Cu2Mg (R-3m), biaxially strained by -1.5% in the (111) plane | DFT-PBEsol | a-axis length 4.835 angstrom | length of lattice vector c 12.16 angstrom
Hf3S4Se2 (P-3m1), As_{S} defect (site 1 of 2), doped with 25% arsenic | PBE+D3(BJ) | a-axis length 3.598 angstrom | length of lattice vector c 17.92 angstrom | average bond length at the dopant site (3 nearest neighbors) 2.792 angstrom | change in cell volume per atom -0.439 %
CoFe5 (Cmmm) | DFT-PBEsol | a-axis length 2.791 angstrom | b 11.90 angstrom | length of lattice vector c 3.958 angstrom | crystallographic density Dx 8.544 g/cm3 | average nearest-neighbor distance ⟨dNN⟩ 2.419 angstrom | minimum interatomic distance 2.418 angstrom
NiPdSi2 (Pmc2_1) | DFT-PBEsol | a-axis length 3.348 angstrom | b 5.844 angstrom | length of lattice vector c 5.383 angstrom | crystallographic density Dx 6.977 g/cm3 | average nearest-neighbor distance ⟨dNN⟩ 2.327 angstrom | minimum interatomic distance 2.302 angstrom
Mo3W (P4/mmm) | DFT-PBEsol | a-axis length 4.436 angstrom | length of lattice vector c 3.134 angstrom
CeRh2P2 (P4/nmm) | DFT-PBEsol | a-axis length 4.109 angstrom | length of lattice vector c 9.414 angstrom | crystallographic density Dx 8.525 g/cm3 | average nearest-neighbor distance ⟨dNN⟩ 2.495 angstrom | minimum interatomic distance 2.316 angstrom
Bi5Sb3 (R3m), Pb_{Sb} defect, 1 of 12 replaced | DFT (r2SCAN) | a-axis length 8.899 angstrom | length of lattice vector c 12.32 angstrom | average bond length at the dopant site (3 nearest neighbors) 3.090 angstrom | change in cell volume per atom 0.545 %
NaNO3 (R32), P substituting for N, 1 in 9 | DFT-PBE | a-axis length 5.170 angstrom | length of lattice vector c 8.941 angstrom | average bond length at the dopant site (3 nearest neighbors) 1.494 angstrom | change in cell volume per atom 1.694 %